First-principles data

Task: estimate the r²SCAN result for orthorhombic BaNiCrS₃ (barium nickel chromium sulfide) (Cmcm, orthorhombic).
Answer: bulk resistivity times mean free path along the axis where the product is largest 167 ×10⁻¹⁶ Ω m² and transport spin polarisation 100 %

Task: estimate the r²SCAN result for tetragonal La-Ir-Ga-Sn compound La₂Ir₄Ga₃Sn (P4̄m2, tetragonal).
Answer: bulk resistivity times mean free path along the axis where the product is largest 29.2 ×10⁻¹⁶ Ω m²

Task: estimate the r²SCAN result for Y3Cu4Si2 (P-62m).
Answer: bulk resistivity times mean free path along the axis where the product is largest 21.3 ×10⁻¹⁶ Ω m²

Q: What does r²SCAN give for tetragonal Hf-Cu compound Hf₅Cu₃ (P4/mmm, tetragonal)?
A: The bulk resistivity times mean free path along the axis where the product is largest is 31.8 ×10⁻¹⁶ Ω m² and the transport spin polarisation is -10 %.